DFT results

Calculations on the etch step (*O)SiF3 + H(g) → *OH + SiF3(g) (H• breaking the last Si-O back bond, from the O side; once the site has reacted with 2 HF) on a-SiO2 with 4.1 F/nm² (initial bond lengths at one Si site: Si–F 1.56, 1.57, 1.57 Å, Si–O 1.60 Å, cell area 1.45 nm²) with r2SCAN+rVV10 (remark: not checked against measurements; one patch of a glass that a learned potential made; one site of one small amorphous model; the surface is metastable, as it has a lower form) yield an adsorption energy of the reactant in the initial state, negative when bound of -0.09 eV and a ΔE_r from isolated reactants to desorbed products of 0.98 eV.